Calculations on FeNiP (P$\bar{6}$2m) with r2SCAN yield an incompressibility of 170 GPa. Calculations on V3CS2 (P63/mmc) with r2SCAN yield an incompressibility of 134 GPa. With r2SCAN, we obtain for Sc$_{2}$CrFeC$_{4}$ (P$\bar{6}$m2) an incompressibility of 183 GPa. Calculations on Ca$_{3}$FeRhO$_{6}$ (R$\bar{3}$c) with r²SCAN+U yield an incompressibility of 136 GPa. Calculations on Li$_{4}$Ga$_{3}$AlGe$_{4}$ (P$\bar{4}$m2) with PBEsol yield an incompressibility of 57 GPa. With r2SCAN, we obtain for BaMg$_{2}$Sb$_{2}$ (P$\bar{3}$m1) an incompressibility of 40 GPa. With r²SCAN+rVV10, we obtain for Sc$_{2}$Te (P6$_{3}$/mmc) an incompressibility of 60 GPa. With r2SCAN, we obtain for TiWB$_{2}$ (Amm2) an incompressibility of 295 GPa. With r2SCAN, we obtain for K$_{2}$CrMnH$_{7}$ (Pca2$_{1}$) an incompressibility of 21 GPa. Calculations on In$_{5}$Sb$_{6}$ (P$\bar{3}$m1) with r²SCAN+rVV10 yield an incompressibility of 44 GPa. Calculations on LiFeRh$_{4}$Al$_{6}$ (P$\bar{3}$m1) with r2SCAN yield an incompressibility of 167 GPa. With r2SCAN, we obtain for YCo (I4$_{1}$/amd) an incompressibility of 65 GPa. With r2SCAN, we obtain for YRh6H12 (R-3) an incompressibility of 147 GPa. With r2SCAN, we obtain for alpha-silver orthovanadate an incompressibility of 71 GPa. With r2SCAN, we obtain for BaTi$_{18}$N$_{18}$ (P4/mmm) an incompressibility of 165 GPa. With PBEsol, we obtain for CoPd3S (R-3c) an incompressibility of 189 GPa. Calculations on Ca5MgMn2As2F10 (R-3m) with r²SCAN+U yield an incompressibility of 73 GPa. With r²SCAN+rVV10, we obtain for Rb$_{3}$SbTe$_{3}$Se (R3m) an incompressibility of 13 GPa. Calculations on KSrNi2Ti8N12 (C2/m) with r2SCAN yield an incompressibility of 204 GPa. Calculations on NaOsSiO$_{5}$ (C2/c) with r2SCAN yield an incompressibility of 117 GPa. With r2SCAN, we obtain for Zr$_{2}$Co$_{3}$RhIn$_{2}$ (Pn$\bar{3}$m) an incompressibility of 146 GPa. With r2SCAN, we obtain for Y$_{2}$O$_{2}$(CN$_{2}$) (yttrium dioxymonocyanamide) (P$\bar{3}$m1) an incompressibility of 130 GPa. Calculations on NbV$_{5}$Hg$_{2}$ (P$\bar{4}$m2) with r2SCAN yield an incompressibility of 132 GPa. Calculations on Cs$_{2}$Se$_{2}$O$_{7}$ (P1) with r2SCAN yield an incompressibility of 15 GPa.